When ZrVP (Pnma) (-1.5% biaxial strain in the (100) plane, other dimensions held) is calculated with DFT-r2SCAN, the ⟨dNN⟩ is 2.491 Å, the shortest V–neighbor distance in the first coordination shell is 2.411 Å and the longest V–X distance (X = first-shell neighbor) is 2.585 Å.
When Mo₂NbTa₂C₅ (I4/mmm, #139) ((001) in-plane biaxial strain of -3%, no out-of-plane cell relaxation) is calculated with DFT-PBE, the ⟨dNN⟩ is 2.150 Å, the shortest Mo–neighbor distance in the first coordination shell is 2.149 Å and the longest Mo–X distance (X = first-shell neighbor) is 2.246 Å.
When CdBi2O6 (P42/mnm) (on the lattice of ZnBi2O6) is calculated with DFT-PBE, the ⟨dNN⟩ is 2.113 Å and the mean bond length between the Cd site and its 6 nearest neighbours is 2.203 Å.
When Mo₂WTaSe₈ (P6̄m2, #187) ((112̄0) in-plane biaxial strain of -1.5%, no out-of-plane cell relaxation) is calculated with PBE+D3(BJ), the ⟨dNN⟩ is 2.533 Å, the shortest W–neighbor distance in the first coordination shell is 2.529 Å and the longest W–X distance (X = first-shell neighbor) is 2.538 Å.
When In₃B₃P₅As (P3m1, #156) (uniaxially strained by +2% along [0001], zero transverse strain) is calculated with DFT-PBE, the ⟨dNN⟩ is 2.212 Å, the shortest P–neighbor distance in the first coordination shell is 1.979 Å and the longest P–X distance (X = first-shell neighbor) is 2.538 Å.
We ran DFT (LDA) on GeSiO4 (C2) (on the lattice of SnSiO4) and found that its ⟨dNN⟩ is 1.653 Å.
When an ultrathin sheet of CuO is calculated with DFT-PBE, the ⟨dNN⟩ is 1.951 Å, the distance between the outermost atomic planes is 0.521 Å, the a-axis length is 3.867 Å and the mean bond length between the Cu site and its 4 nearest neighbours is 1.951 Å.
When ZrCl₄ (P2/c, #13) (strained +3.6% in shear between [001] and [010]) is calculated with PBE+D3(BJ), the ⟨dNN⟩ is 2.392 Å, the shortest Cl–neighbor distance in the first coordination shell is 2.322 Å and the longest Cl–X distance (X = first-shell neighbor) is 2.686 Å.
When In₆Se₇ (P2₁/m, #11) ((001) in-plane biaxial strain of +2.4%, no out-of-plane cell relaxation) is calculated with DFT-r2SCAN, the ⟨dNN⟩ is 2.740 Å, the shortest In–neighbor distance in the first coordination shell is 2.642 Å and the longest In–X distance (X = first-shell neighbor) is 3.321 Å.
We ran DFT-PBE on an ultrathin sheet of ordered W₀.₅Mo₀.₅S₂ (at the lattice parameters of WMoSe₄) and found that its ⟨dNN⟩ is 2.444 Å, its distance between the outermost atomic planes is 3.049 Å and its mean bond length between the S site and its 3 nearest neighbours is 2.449 Å.
When CoNiSi4 (P4/mmm) (-2.25% uniaxial strain along [100], other dimensions held) is calculated with DFT-PBE, the ⟨dNN⟩ is 2.302 Å, the shortest Si–neighbor distance in the first coordination shell is 2.292 Å and the longest Si–X distance (X = first-shell neighbor) is 2.759 Å.
We ran DFT-PBE on TiSiC₂ (P6₃mc, #186) (uniaxially strained by -4.5% along [11̄00], zero transverse strain) and found that its ⟨dNN⟩ is 1.894 Å, its shortest C–neighbor distance in the first coordination shell is 1.871 Å and its longest C–X distance (X = first-shell neighbor) is 2.097 Å.
We ran DFT-r2SCAN on chalcopyrite CdGeAs2 (I-42d) (+1.5% biaxial strain in the (001) plane, other dimensions held) and found that its ⟨dNN⟩ is 2.522 Å, its shortest As–neighbor distance in the first coordination shell is 2.469 Å and its longest As–X distance (X = first-shell neighbor) is 2.681 Å.
When MgZnO2 (Pmc21) (+3% uniaxial strain along [100], other dimensions held) is calculated with DFT-r2SCAN, the ⟨dNN⟩ is 1.987 Å, the shortest Mg–neighbor distance in the first coordination shell is 1.985 Å and the longest Mg–X distance (X = first-shell neighbor) is 1.997 Å.
When ordered Sn₀.₂Si₀.₈C (R3m, #160) ((112̄0) in-plane biaxial strain of +3.6%, no out-of-plane cell relaxation) is calculated with DFT-PBEsol, the ⟨dNN⟩ is 1.954 Å, the shortest Si–neighbor distance in the first coordination shell is 1.903 Å and the longest Si–X distance (X = first-shell neighbor) is 2.000 Å.
We ran DFT-PBE on AlInSc₂N₄ (C2/m, #12) (strained +6.75% in shear between [010] and [100]) and found that its ⟨dNN⟩ is 2.119 Å, its shortest N–neighbor distance in the first coordination shell is 2.060 Å and its longest N–X distance (X = first-shell neighbor) is 2.380 Å.
We ran DFT-PBEsol on FeS₂ (Pnnm, #58) (at the lattice parameters of FeSe₂) and found that its ⟨dNN⟩ is 2.339 Å and its mean bond length between the S site and its 4 nearest neighbours is 2.385 Å.
We ran DFT-PBEsol on an ultrathin sheet of GeSSe and found that its ⟨dNN⟩ is 2.459 Å, its distance between the outermost atomic planes is 3.083 Å, its a-axis length is 3.465 Å, its cell parameter along the b axis is 6.041 Å and its mean bond length between the Ge site and its 6 nearest neighbours is 2.478 Å.
When BeGeS₃ (R3m, #160) ((0001) in-plane biaxial strain of -2.4%, no out-of-plane cell relaxation) is calculated with PBE+D3(BJ), the ⟨dNN⟩ is 2.205 Å, the shortest S–neighbor distance in the first coordination shell is 1.929 Å and the longest S–X distance (X = first-shell neighbor) is 2.390 Å.
We ran DFT-PBEsol on NbTaAg₂O₆ (R3̄, #148) (at the lattice parameters of Na₂TaNbO₆) and found that its ⟨dNN⟩ is 2.061 Å and its mean bond length between the Ag site and its 3 nearest neighbours is 2.361 Å.
When rutile-type RuO₂ ((001) in-plane biaxial strain of +2.4%, no out-of-plane cell relaxation) is calculated with DFT-PBEsol, the ⟨dNN⟩ is 1.976 Å, the shortest Ru–neighbor distance in the first coordination shell is 1.976 Å and the longest Ru–X distance (X = first-shell neighbor) is 1.995 Å.
We ran DFT-PBEsol on PtScMgSi (P6₃mc, #186) (uniaxially strained by -4.5% along [11̄00], zero transverse strain) and found that its ⟨dNN⟩ is 2.559 Å, its shortest Pt–neighbor distance in the first coordination shell is 2.411 Å and its longest Pt–X distance (X = first-shell neighbor) is 2.465 Å.
When VSiC2 (P3m1) (on the lattice of NbSiC2) is calculated with DFT-PBEsol, the ⟨dNN⟩ is 1.972 Å and the mean bond length between the V site and its 4 nearest neighbours is 2.020 Å.
We ran DFT (LDA) on TiO₂ (P4₂/nmc, #137) (at the lattice parameters of HfO₂) and found that its ⟨dNN⟩ is 1.936 Å and its mean bond length between the Ti site and its 8 nearest neighbours is 2.206 Å.
We ran DFT-PBE on Y₄LaMg₅ (P4/mmm, #123) (uniaxially strained by -1.5% along [100], zero transverse strain) and found that its ⟨dNN⟩ is 3.287 Å, its shortest La–neighbor distance in the first coordination shell is 3.419 Å and its longest La–X distance (X = first-shell neighbor) is 3.996 Å.
When C15 Zn₂Zr (uniaxially strained by -3% along [001], zero transverse strain) is calculated with DFT-PBEsol, the ⟨dNN⟩ is 2.667 Å, the shortest Zr–neighbor distance in the first coordination shell is 2.939 Å and the longest Zr–X distance (X = first-shell neighbor) is 3.115 Å.
We ran PBE+D3(BJ) on Mo₃TaSe₈ (Imm2, #44) ((010) in-plane biaxial strain of +1%, no out-of-plane cell relaxation) and found that its ⟨dNN⟩ is 2.547 Å, its shortest Ta–neighbor distance in the first coordination shell is 2.572 Å and its longest Ta–X distance (X = first-shell neighbor) is 2.575 Å.
When AlGaInN₃ (Cmc2₁, #36) ((010) in-plane biaxial strain of +1.5%, no out-of-plane cell relaxation) is calculated with DFT-PBEsol, the ⟨dNN⟩ is 1.953 Å, the shortest In–neighbor distance in the first coordination shell is 2.129 Å and the longest In–X distance (X = first-shell neighbor) is 2.182 Å.
When ZnSnSe₂ (P6̄m2, #187) (at the lattice parameters of SnZnS₂) is calculated with rev-vdW-DF2, the ⟨dNN⟩ is 2.512 Å and the average distance from the Se site to its first coordination shell is 2.554 Å.
When NiCuO₂ (P2/m, #10) (at the lattice parameters of MnNiO₂) is calculated with DFT-PBE, the ⟨dNN⟩ is 2.148 Å and the mean bond length between the Cu site and its 6 nearest neighbours is 2.157 Å.
We ran DFT-PBEsol on SnCdCu₂O₄ (P3̄m1, #164) ((0001) in-plane biaxial strain of +3.6%, no out-of-plane cell relaxation) and found that its ⟨dNN⟩ is 1.923 Å, its shortest Cu–neighbor distance in the first coordination shell is 1.766 Å and its longest Cu–X distance (X = first-shell neighbor) is 1.858 Å.
We ran DFT-PBE on a sheet of Bi2ScIn3Sb2Te12 (+3% biaxial strain in its plane) and found that its ⟨dNN⟩ is 2.971 Å, its distance between the outermost atomic planes is 7.069 Å, its shortest In–neighbor distance in the first coordination shell is 2.899 Å and its longest In–X distance (X = first-shell neighbor) is 3.515 Å.